Calculated properties

In2Al3NSb4 in R3m / r²SCAN / density 4.873 g/cm³ / mean distance to the nearest neighbour 2.503 Å / lattice constant a 4.269 Å / lattice constant c 52.56 Å / mean distance from the Al site to its first shell of neighbours 2.508 Å
TaNb6WC4 in P3m1, +1% biaxial strain in the (0001) plane / rev-vdW-DF2 / density of states within about 0.4 eV of the Fermi level 0.451 states/eV per atom
ScHfGa4 in F-43m / PET-OMAD-S (machine-learned potential) / shear modulus (Hill average) 66.33 GPa / Young's modulus (Hill average) 162.0 GPa / elastic constant C11 190.9 GPa / elastic constant C12 49.71 GPa / elastic constant C44 63.62 GPa / Poisson's ratio (Hill average) 0.221
CsK2AsO4 in I-42m / HSE06 / calculated band gap 5.22 eV
Al3PAs2 in P-3m1 / PET-OMat-S (machine-learned potential) / bulk modulus 89 GPa
MgTiBr6 in R-3 / GGA-PBEsol / density 4.361 g/cm³ / mean distance to the nearest neighbour 2.520 Å / lattice constant a 6.449 Å / lattice constant c 17.50 Å / mean distance from the Br site to its 2 nearest neighbours 2.584 Å
CsCuSe in P63/mmc / r²SCAN / density 5.357 g/cm³ / mean distance to the nearest neighbour 2.851 Å / lattice constant a 4.207 Å / lattice constant c 11.14 Å / mean distance from the Cs site to its 12 nearest neighbours 3.695 Å
Mn2V2Cr3Ru in Pmmm / GGA-PBEsol (remark: doubtful) / volume 11.8 Å³/atom
CoRu2Fe in P4/mmm / LDA (remark: doubtful) / magnetic moment 0.02 μB/atom
Mn2PdNiSb2 in R3m / r²SCAN / density of states within about 0.2 eV of the Fermi level 0.292 states/eV per atom / spin polarisation near the Fermi level 43.46 % / largest spin moment on one atom 4.044 μB
Zr4Ni5Ag3Sn4 in P-43m / GGA-PBEsol (remark: without LO-TO splitting) / highest zone-center phonon 219 cm-1
PtNb2Te6 in C2/m / r²SCAN / calculated band gap 0.00 eV
Sc2In2GaN5 in R-3m / HSE06 / bulk modulus 211 GPa
Lu2SbBi in R-3m / r²SCAN / volume 28.9 Å³/atom
MnZn3Te2Se2 in Cmm2, on the lattice of MnNi3Te2Se2 / GGA-PBEsol / bulk modulus 84 GPa
GeH2ClI in Pna21 / HSE06+D3 / density 2.993 g/cm³ / mean distance to the nearest neighbour 1.844 Å / lattice constant a 9.166 Å / lattice constant b 4.616 Å / lattice constant c 24.86 Å / mean distance from the Ge site to its 2 nearest neighbours 1.514 Å
Ag2TiCl6 in R-3, on the lattice of Ag2ZrCl6 / PET-MAD-S 1.6+D3(BJ) (machine-learned potential) / shear modulus (Hill average) 6.54 GPa / Young's modulus (Hill average) 16.68 GPa / elastic constant C11 19.26 GPa / elastic constant C12 8.63 GPa / elastic constant C13 6.21 GPa / elastic constant C33 31.97 GPa
C2H8Cl2N4S2Zn in P-1 / MACE-MPA-0+D3(BJ) (machine-learned potential) / formation energy -0.55 eV/atom
ordered Sn0.125Ge0.125Si0.75 in I-4, -1.2% biaxial strain in the (100) plane / r²SCAN / volume 21.6 Å³/atom
CsMoSO6 in P312 / SOGGA (remark: doubtful) / formation energy -1.55 eV/atom
Li2ZnBr2I2 in P1, +2% uniaxial strain along [010] / r²SCANh / calculated band gap 4.61 eV
Zn3Al2O6 in R3m / rigid-ion Morse (force field) / bulk modulus 197 GPa
SnTaMoS6 in P3m1 / HSE06 (remark: doubtful: it includes the strain energy of another functional's geometry) / formation energy -0.62 eV/atom
MnPt7 in I4/mmm, +2.25% uniaxial strain along [001] / PET-OMat-S (machine-learned potential) / volume 15.5 Å³/atom
Hf7Rh6 in R-3m / SevenNet-0 (machine-learned potential) / volume 18.0 Å³/atom
RbYBiH in R3m, on the lattice of RbInBiH / GGA-PBEsol (remark: doubtful) / hole mass (harmonic mean over directions) 1.805 m_e
CrPd2Cu6 in C2/m / GGA-PBEsol / formation energy 0.01 eV/atom
Ag6ZnGa in P4/mmm / LDA / density of states within about 0.2 eV of the Fermi level 0.303 states/eV per atom
CrMo2Mn6Si3 in C2/m / GGA-PBEsol / density of states within about 0.4 eV of the Fermi level 0.746 states/eV per atom
MnFe2Pb3 in Cmmm / r²SCAN / magnetic moment 1.60 μB/atom
Fe5Pt2 in C2/m / EAM (force field) / lowest optical phonon at the zone centre (negative if imaginary) 103.3 cm⁻¹
Mg4AlGaO7 in P63/mmc / SevenNet-0 (machine-learned potential) / volume 11.3 Å³/atom